DFT results

* Y3PdAl5 (space group P-62m): a learned potential, which relaxed it where DFT didn't volume after relaxation with a machine-learning potential only 20.30 Å^3/atom, E_form (relaxed and evaluated with an ML potential) -0.715 eV atom⁻¹, energy above the convex hull after relaxation with a machine-learned potential alone -21 meV/atom